First-principles data

Compound; System; Method; Remark; Result
AlN; aluminum-site magnesium next to an aluminum-site vacancy, spin-polarized, total moment 1 μB at charge state +1 and 2 μB at charge state 0, not the lowest-energy structure but a metastable one at charge state 0; r2SCAN meta-GGA; "one charge is never the lowest (negative U); the same atoms are lower as another defect; the spin is unsure; may be a broken-symmetry spin state; one charge would lose its carrier to a band"; "ΔQ (+1/0) 0.94 amu^½ Å; largest shift in atomic position between the relaxed +1 and 0 charge states 0.08 Å"
Si; substitutional indium atom next to a nickel interstitial, spin-polarized, total moment 1 μB at charge state 0 and 0 μB at charge state -1, not the lowest-energy structure but a metastable one at charge state -1; HISS; -; "ΔQ (0/-1) 1.37 amu^½ Å; largest shift in atomic position between the relaxed 0 and -1 charge states 0.13 Å"